{"compound": "orthorhombic In4LaRu(001) slab", "space_group": "Pmma", "system": "22.2-Å-thick slab", "method": "hybrid DFT (HSE06)", "work function [eV]": 3.34}
{"compound": "La3AgAl3Ge2", "space_group": "P-62m", "system": "(10-10) surface, 18.9 Å film", "method": "DFT (LDA)", "work function [eV]": 2.63}